Computed values

compound & functional & result \\
\hline
InGaAs (75% In)–In$_{0.125}$Al$_{0.875}$As$_{0.5}$Sb$_{0.5}$ heterointerface (substrate: In$_{0.75}$Al$_{0.25}$As(001)) & HSE06 + SOC & CBM of In$_{0.125}$Al$_{0.875}$As$_{0.5}$Sb$_{0.5}$ relative to In$_{0.75}$Ga$_{0.25}$As 1.15 eV; VBM of In$_{0.75}$Ga$_{0.25}$As relative to In$_{0.125}$Al$_{0.875}$As$_{0.5}$Sb$_{0.5}$ -0.00347 eV; calculated energy gap of In$_{0.75}$Ga$_{0.25}$As 0.415 eV; calculated energy gap of In$_{0.125}$Al$_{0.875}$As$_{0.5}$Sb$_{0.5}$ 1.56 eV \\
RuO$_2$(101)/Ru(10$\bar{1}$0) interface, coincidence cell 2 & r2SCAN+rVV10 & W$_{sep}$ 3.47 J m-2; shortest interatomic distance across the interface 2.09 angstrom; contact potential 0.598 eV \\